First-principles data

With r2SCAN+rVV10//rev-vdW-DF2, we obtain for the reaction cyclo[CCCHCH(O)CH]* → CHCCCHCHO* on Ir(100) (remark: the same calculation in rev-vdW-DF2 missed its lab check) a barrier height from the adsorbed reactant to the transition state of 1.13 eV. Calculations on the surface reaction CH3CH2I(ads) → CH2CH2I(ads) + H(ads) on Cp-covered Mo(110) (2.3 Cp nm⁻²) (surface cell area 1.75 nm²) with r2SCAN+rVV10//rev-vdW-DF2 (remark: the same calculation in rev-vdW-DF2 missed its lab check on clean surfaces' barriers; the saddle is mainly another motion than the bond's breaking; further bonds break past the saddle) yield a barrier height from the adsorbed reactant to the transition state of 0.17 eV. Calculations on the reaction Ni(CH2CHCH2)(Cp)* → Ni(cyclo[CCHCHCHCH])(CH2CHCH2)* + H* on Ni/Si-terminated NiSi(010) (axes b < a < c) with rev-vdW-DF2 (remark: this method missed its lab check; the barrier may be far too high, as the path may not begin at the reactant's lowest pose) yield a barrier height from the adsorbed reactant to the transition state of 1.25 eV and a transition-state level on the energy profile, with the gas-phase reactant as zero of -1.42 eV. Calculations on the reaction AlH2(acac)* → AlH(acac)* + H* on Al/Cu-terminated θ-CuAl2(101) (acac: acetylacetonate) with RPBE//rev-vdW-DF2 (remark: the surface itself rearranges) yield a barrier height from the adsorbed reactant to the transition state of 0.09 eV and a transition-state level on the energy profile, with the gas-phase reactant as zero of 0.18 eV. Calculations on the loss of one H atom from adsorbed CH3C(CH2)(CH3)NH2 to the Pt(111) surface, leaving CH3C(CH2)2NH2* and H* with RPBE//rev-vdW-DF2 yield a barrier height from the adsorbed reactant to the transition state of 0.93 eV. With optB88-vdW//rev-vdW-DF2, we obtain for the reaction MoF6* → MoF5* + F* on Si-terminated tetragonal MoSi2(112) precovered with 4.8 I per nm² (1.24 nm² cell) (remark: the same calculation in rev-vdW-DF2 missed its lab check on clean surfaces' barriers; the surface itself rearranges; the layer rearranges into a higher form than its reference, and a lower one may exist; a ligand has nearly left the adsorbed molecule) a barrier height from the adsorbed reactant to the transition state of 0.26 eV. With RPBE//rev-vdW-DF2, we obtain for the Ru(acac)3* → Ru(acac)2* + acac* step on ruthenium (10-15) bearing 5.9 adsorbed NH per nm² (1.69 nm² cell, acac: acetylacetonate) (remark: the layer rearranges into a higher form than its reference, and a lower one may exist; the search may have missed a lower arrangement of the layer; the reactant is unbound in this method, so this means little) a barrier height from the adsorbed reactant to the transition state of 0.28 eV. Calculations on the loss of one F atom from adsorbed CF4 to the Rh(100) surface, leaving CF3* and F* with r2SCAN+rVV10//rev-vdW-DF2 (remark: the same calculation in rev-vdW-DF2 missed its lab check; the program warned about an electronic state) yield a barrier height from the adsorbed reactant to the transition state of 1.73 eV and a transition-state level on the energy profile, with the gas-phase reactant as zero of 1.49 eV. With RPBE//rev-vdW-DF2, we obtain for Rh(CH2CHCH2)(CO)2* → Rh(CH2CHCH2)(CO)* + CO* on the Al/Rh-terminated RhAl(110) surface with 15.8 preadsorbed Al atoms/nm² (surface cell area 1.01 nm²) (remark: the surface itself rearranges) a barrier height from the adsorbed reactant to the transition state of 0.46 eV and a transition-state level on the energy profile, with the gas-phase reactant as zero of -0.02 eV. Calculations on the reaction SiH3Cl* → SiH2Cl* + H* on Si-terminated Mo3Si(110) precovered with 3.7 N(CH3)2 per nm² (1.35 nm² cell) with optB88-vdW//rev-vdW-DF2 (remark: the same calculation in rev-vdW-DF2 missed its lab check on clean surfaces' barriers; an adsorbed state may be short-lived; the layer rearranges into a higher form than its reference, and a lower one may exist; the search may have missed a lower arrangement of the layer) yield a barrier height from the adsorbed reactant to the transition state of 0.32 eV. With RPBE//rev-vdW-DF2, we obtain for the reaction NiCp(NO)* → Ni(cyclo[CCHCHCHCH])(NO)* + H* on Si-terminated NiSi2(111) precovered with 5.2 CH3 per nm² (surface cell area 1.15 nm²) (remark: the reactant is unbound in this method, so this means little) a barrier height from the adsorbed reactant to the transition state of 1.31 eV. With rev-vdW-DF2, we obtain for the surface step SiH3CH3* → CH3* + SiH3* on Si-terminated C54-TiSi2(111) with a preadsorbed Cl coverage of 10.3 nm⁻² (surface cell area 1.36 nm²) (remark: this method missed its lab check on clean surfaces' barriers; the surface itself rearranges; the layer rearranges into a lower form than its reference; the layer has a lower arrangement that the search missed; the barrier may be too high, as the path starts above the reactants' lowest state; counts from the reactant's rearranged layer; the top may be too high, as its layer is in a higher form than the reactant's; may include a further rebuilding of the surface) a barrier height from the adsorbed reactant to the transition state of 2.73 eV. With optB88-vdW//rev-vdW-DF2, we obtain for I elimination from adsorbed SiF2I2 to adsorbed SiF2I on Si-terminated ZrSi2(021) (lattice axes c < a < b) (remark: the same calculation in rev-vdW-DF2 missed its lab check; the saddle has no imaginary mode on a rigid slab; the saddle is mainly another motion than the bond's breaking) a barrier height from the adsorbed reactant to the transition state of 0.04 eV and a transition-state level on the energy profile, with the gas-phase reactant as zero of -0.64 eV. Calculations on the dissociation of Ru(cyclo[CCHCHCHCHCH])* into Ru* and cyclo[CCHCHCHCHCH]* on the Al/Ru-terminated RuAl(110) surface with optB88-vdW//rev-vdW-DF2 (remark: the same calculation in rev-vdW-DF2 missed its lab check; an adsorbate's ring lies on the surface, and has nearly left its metal; the saddle has no imaginary mode on a rigid slab) yield a barrier height from the adsorbed reactant to the transition state of 1.44 eV. With rev-vdW-DF2, we obtain for hydrogen transfer from cyclo[CHCHCHCHCHCHCHCH]* to the mixed Al–Cu-terminated η2-CuAl(001) surface (axes b < c < a), giving cyclo[CCHCHCHCHCHCHCH]* + H* (remark: this method missed its lab check; a much lower path may exist) a barrier height from the adsorbed reactant to the transition state of 1.84 eV and a transition-state level on the energy profile, with the gas-phase reactant as zero of -0.69 eV. With RPBE//rev-vdW-DF2, we obtain for the dissociation of adsorbed Al(N(CH3)2)3Br into adsorbed Al(N(CH3)2)3 and adsorbed Br on Al-terminated D0₂₃-ZrAl3(110) a barrier height from the adsorbed reactant to the transition state of 0.38 eV. Calculations on CoH(PF3)4_ad → CoH(PF3)3_ad + PF3_ad on I-precovered CoSi2(111) (Si-term., 4.7 I_ad/nm²) (surface cell area 1.49 nm²) with RPBE//rev-vdW-DF2 (remark: only an estimate, as no saddle converged; the reactant is unbound in this method, so this means little) yield a barrier height from the adsorbed reactant to the transition state of 1.91 eV. Calculations on the reaction Ti(N(CH3)2)2Cl2* → Ti(CH3NCH2)(N(CH3)2)Cl2* + H* on Al-terminated γ-TiAl(110) precovered with 6.6 H per nm² (surface cell area 1.37 nm²) with r2SCAN+rVV10//rev-vdW-DF2 (remark: the same calculation in rev-vdW-DF2 missed its lab check on clean surfaces' barriers; the energy of spin polarization is rev-vdW-DF2's; the layer rearranges into a lower form than its reference; the layer has a lower arrangement that the search missed; counts from the reactant's rearranged layer; the top may be too high, as its layer is in a higher form than the reactant's; the slab's lower magnetic state isn't used) yield a barrier height from the adsorbed reactant to the transition state of 1.88 eV. With optB88-vdW//rev-vdW-DF2, we obtain for N(CH3)2* + SiI2* formation from SiI2N(CH3)2* on the (210) plane of HfSi with a terminating Si layer (unit cell edges b < c < a) (remark: the same calculation in rev-vdW-DF2 missed its lab check; only an estimate, as no saddle converged) a barrier height from the adsorbed reactant to the transition state of 0.31 eV. With r2SCAN+rVV10//rev-vdW-DF2, we obtain for the reaction Ni(dmap)2* → Ni(CH3N(CH3)CH2C(CH3)O)(dmap)* + H* on Al/Ni-terminated NiAl(110) precovered with 2.4 CH3 per nm² (1.64 nm² cell, dmap: 1-dimethylamino-2-propoxide) (remark: the same calculation in rev-vdW-DF2 missed its lab check on clean surfaces' barriers) a barrier height from the adsorbed reactant to the transition state of 1.26 eV and a transition-state destabilisation relative to the clean surface, both energies referenced to the gas (positive = less stable) of 0.04 eV. Calculations on the elementary step Al(CH3)2Cl* → Al(CH3)2* + Cl* on the Cl-precovered (10.0 per nm²) Al-terminated Al3Ti(110) surface (surface cell area 1.4 nm²) with RPBE//rev-vdW-DF2 (remark: the surface itself rearranges; the layer rearranges into a lower form than its reference; an adsorbed state may be short-lived; counts from the reactant's rearranged layer; may include a further rebuilding of the surface; the reactant is unbound in this method, so this means little) yield a barrier height from the adsorbed reactant to the transition state of 0.07 eV. With r2SCAN+rVV10//rev-vdW-DF2, we obtain for the reaction Ti(C6H6)2* → Ti(cyclo[CCHCHCHCHCH])(C6H6)* + H* on N/Ti-terminated TiN(100) (remark: the same calculation in rev-vdW-DF2 missed its lab check; the barrier may be too low, as DFT didn't follow the whole path) a barrier height from the adsorbed reactant to the transition state of 0.95 eV and a transition-state level on the energy profile, with the gas-phase reactant as zero of -0.20 eV. Calculations on formation of cyclo[CH(Si)CHCHCHCH]* and H* from cyclo[CH(SiH)CHCHCHCH]* on the Ti5Si3(0001) facet with Si/Ti termination with RPBE//rev-vdW-DF2 (remark: the program warned about an electronic state; the barrier may be too low, as DFT didn't follow the whole path; the barrier may be far too high, as the path may not begin at the reactant's lowest pose) yield a barrier height from the adsorbed reactant to the transition state of 0.60 eV. With r2SCAN+rVV10//rev-vdW-DF2, we obtain for the reaction SiH2I2* → SiHI2* + H* on Co/Si-terminated CoSi(100) precovered with 1.9 (EtCp) per nm² (surface cell area 1.56 nm²) (remark: the same calculation in rev-vdW-DF2 missed its lab check on clean surfaces' barriers; it may split as it lands; the slab's lower magnetic state isn't used) a barrier height from the adsorbed reactant to the transition state of 0.24 eV. Calculations on CH3CCHCCH* → CH3CCHC* + CH* on Al-terminated Ni2Al3(10-11) with rev-vdW-DF2 (remark: this method missed its lab check) yield a barrier height from the adsorbed reactant to the transition state of 1.43 eV. Calculations on Al(C2H5)3_ad → Al(C2H5)2_ad + C2H5_ad on Cl-precovered Al3Ta(110) (Al-term., 7.2 Cl_ad/nm²) (surface cell area 1.4 nm²) with RPBE//rev-vdW-DF2 (remark: the surface itself rearranges; the layer rearranges into a lower form than its reference; the barrier may be far too high, as the path may not begin at the reactant's lowest pose; counts from the reactant's rearranged layer; the top may be too high, as its layer is in a higher form than the reactant's; may include a further rebuilding of the surface; the reactant is unbound in this method, so this means little) yield a barrier height from the adsorbed reactant to the transition state of 0.54 eV. With rev-vdW-DF2, we obtain for the surface reaction RuO4* → RuO3* + O* on the (110) face of CsCl-type RuSi with mixed Ru–Si termination and 4.1 preadsorbed N(CH3)2 per nm² (surface cell area 0.97 nm²) (remark: this method missed its lab check on clean surfaces' barriers; the surface itself rearranges; the layer rearranges into a higher form than its reference, and a lower one may exist; an adsorbed state may be short-lived; only an estimate, as no saddle converged) a barrier height from the adsorbed reactant to the transition state of 1.10 eV. With RPBE//rev-vdW-DF2, we obtain for Hf(HF)NF2(a) → HfNF2(a) + HF(a), HfN(100), Hf/N termination (remark: a reactant or product has no intact minimum) a barrier height from the adsorbed reactant to the transition state of 0.43 eV. With r2SCAN+rVV10//rev-vdW-DF2, we obtain for the reaction Cu(Cp)* → Cu* + (Cp)* on Cu(111) (remark: the same calculation in rev-vdW-DF2 missed its lab check) a barrier height from the adsorbed reactant to the transition state of 0.50 eV. Calculations on the reaction WCl5* → WCl4* + Cl* on Si-terminated tetragonal WSi2(112) precovered with 4.8 CH3 per nm² (1.24 nm² cell) with optB88-vdW//rev-vdW-DF2 (remark: the same calculation in rev-vdW-DF2 missed its lab check on clean surfaces' barriers; an adsorbed state may be short-lived; the surface itself rearranges; the layer rearranges into a higher form than its reference, and a lower one may exist; getting through the layer probably has a higher barrier) yield a barrier height from the adsorbed reactant to the transition state of 0.75 eV.